DFT results

ordered Ga0.5Al0.5P0.5Sb0.5 (I-4m2, #119) | PET-OMAD-S (machine-learned potential) | volume: 24 Å^3/atom
double perovskite Cs2CuBiCl6 (Fm-3m) | rev-vdW-DF2 | volume: 29 Å^3/atom
TaCu (R-3m) | LDA | theoretical E_gap: 0.0 eV
ordered Hg0.125Mg0.875S0.75Se0.25 (Cm, #8) | PBE | ⟨d⟩ from the Mg site to its 4 NNs: 2.502 Å
Bi2GaTlO6 (P-6m2) | PBE0@PBE | theoretical E_gap: 2.8 eV
ordered W0.125Mo0.875 (P2/m, #10), under biaxial strain of -1.2% in the (100) plane | LDA | cell parameter a: 2.737 Å | b: 8.720 Å | unit-cell edge length c: 5.113 Å | density ρ: 11.82 g/cm3 | mean NN distance: 2.673 Å | shortest center-to-vertex distance in the W coordination polyhedron: 2.680 Å
Ge5C3 (P-43m, #215), uniaxial strain ε = +2% along [001] | r²SCAN | strain energy: 3.601 meV/atom | σ_uniaxial (tensile > 0): 4.180 GPa
Hf2ZrSiO8 (Amm2) | PBEsol | density ρ: 7.894 g/cm3 | mean NN distance: 1.906 Å | cell parameter a: 3.631 Å | b: 6.576 Å | unit-cell edge length c: 10.64 Å | ⟨d⟩ from the Si site to its 4 NNs: 1.822 Å